Calculated properties

| Formula | Case | Method | Remark | Isotropic component of the aluminum-27 hyperfine interaction [MHz] | ²⁷Al anisotropic hyperfine constant b (A∥ = a + 2b) [MHz] |
|---|---|---|---|---|---|
| corundum (aluminum(III) oxide) | N-N pair ($\mathrm{N_{O}}$–$\mathrm{N_{O}}$), charge +1, spin 1/2, about C1 symmetry, nucleus: Al with 5 O at 1.84 to 1.99 Å and 1 N at 1.93 Å, 1.93 Å from the atom with the most spin | DD-PBE0 on HSE06 geometries | the isotropic part lacks core polarization | -14.3 | 1.47 |